rVV10 predicts that C26H28N4O2 in P2_1/c (at 0.5 GPa) (remark: without LO-TO splitting) has a maximum zone-center phonon frequency (no LO-TO splitting) of 3118 cm⁻¹.

BEEF-vdW gives Pt5Au in Cmmm a formation enthalpy of 0.04 eV/atom.

PBEsol+DMFT gives Fe3SnTe2 in P6_3/mmc a long-time d-shell moment in the paramagnet (maximum over sites) of 2.324 μB and a largest instantaneous d-shell moment m_inst of 2.614 μB.

N12-SX gives Cu2GeSe3 in Cmc2_1 (-1.5% biaxial (010) strain at constant perpendicular cell length) a computed E_gap of 1.00 eV. As measured, unstrained Cu2GeSe3 (Imm2) has a band gap of 0.8 eV.

HLE17 gives SiCP2 in Pmn2_1 a computed E_g (direct) of 0.484 eV.

DFT-HSE06 gives Ba3Sc2Bi4 in C2/m (ε_biax = +0.75% in the (100) plane) a computed E_g (direct) of 0.952 eV.

PET-OMat-S (machine-learned potential) predicts that TaTiMo5Pd in Immm has a mean atomic volume of 16.0 A^3/atom.

SevenNet-l3i5 (machine-learned potential) gives WCo12 in Im-3 a polycrystalline longitudinal elastic wave velocity v_l of 5.004 km/s, a v_t (polycrystal) of 1.761 km/s and an elastic Debye temperature θ_D of 264.1 K.